Within RPBE ΔSCF on r2SCAN+rVV10 geometries, a surface Ni atom (bonded to 6 Al and 3 Ni, and to W of the adsorbate; 0.3 Å below the adsorbate-free surface's top heavy atom) beside intact adsorbed WF6 on clean NiAl(110) slab (θ = 1.08 nm⁻²) (remark: its lab check passed, but had no case like this; partly dissociated, with a bond stretched by over 18%; may be in another magnetic state; at best metastable, as a reacted form is lower) is found to have a Ni 2p3/2 core-level binding energy relative to EF (calibrated against one experimental peak) of 853.12 eV and a Ni 2p3/2 CLS relative to the substrate component of 0.24 eV.
A surface Ni atom (bonded to 5 Si, and to Ta of the adsorbate; 0.2 Å below the adsorbate-free surface's top heavy atom) beside reacted TaCl5 (split into Cl3Ta (on Ni and Si) and 2 × Cl (on Si)) on clean NiSi(010) (Pnma setting, b the shortest axis) (θ = 0.89 nm⁻²) was studied in PBEsol ΔSCF on r2SCAN+rVV10 geometries (remark: its lab check passed, but had no case like this; the thin slab distorts; the surface is metastable, as it has a lower form; its calibration, in a metal, may not carry over; other products may be lower), where its Ni 2p3/2 core-level binding energy relative to EF (calibrated against one experimental peak) equals 853.52 eV.